First-principles data

At the PBE level, a Mn atom occupying a Cd lattice site (Mn(Cd)) in CdMgS2 (space group P3m1, trigonal) (1 out of 9) shows a net spin magnetic moment per cell of 5 μ_B and a maximum local spin moment of 4.080 μ_B. At the PBEsol level, a thin (001)-oriented layer of KCl (potassium chloride) (around 12 angstroms thick, outermost potassium swapped out for gold) shows a computed bandgap energy of 0.70 eV. At the HSE06@PBE level, a 2D slab of PbSn3O4 (space group Amm2, orthorhombic) (thickness 1 layer) shows a computed bandgap energy of 3.39 eV. According to LDA (VWN), the (100) surface plane of GaAl (space group Aem2, orthorhombic) (18.3 Å thick film) (remark: doubtful: it includes the strain energy of another functional's geometry) has an E_surf of 0.86 J m⁻². According to PET-OMat-S (machine-learned potential), a Cl atom occupying a S lattice site (Cl(S)) in CuGaSSe (space group Cc, monoclinic) (+0.75% biaxial strain in the (001) plane ({001} in the parent tetragonal cell), 1/8 doping) has a substitution energy of 0.56 eV. At the PW91 level, a 2D slab of α-lead monoxide (space group P4/nmm, tetragonal) (thickness 1 layer) shows a conduction band minimum below the vacuum level of 2.00 eV. At the PBE level, a neutral As vacancy (V(As)) in Ga2NAs (space group P3m1, trigonal) (supercell of 36 atoms) shows a mean density of states in a window of roughly ±0.4 eV centred on E_F of 0.138 states/eV per atom. At the PBEsol level, chalcopyrite magnesium germanium arsenide shows a Hill shear modulus of 24.87 GPa, a modulus of elasticity (Hill average) of 65.17 GPa, an elastic constant C11 of 85.84 GPa, an elastic constant C12 of 43.86 GPa, an elastic constant C13 of 47.73 GPa and an elastic constant C33 of 67.51 GPa.